HSE12s run on Sb3Se4 (R-3m), sheet, 2 layers finished: calculated E_gap = 0.00 eV
DFT-r2SCAN run on Mo6W3Nb (#11), (0 1 0) slab, t_film = 6.7 Å finished: calculated E_gap = 0.00 eV